Computed values

Crystal  System  Functional  C$_{Q}$(⁶⁹Ga) [MHz]  Spin density integrated over the atom's Voronoi cell [electrons]
hexagonal GaN  interstitial tungsten atom (W$_{\mathrm{i}}$), charge +1, spin 1/2, about Cs symmetry, nucleus: Ga with 2 N at 1.87 to 1.89 Å and 1 W at 2.34 Å, 2.34 Å from the atom with the most spin, mean of 2 alike  r2SCAN on HSE06 geometries  98.2  0.048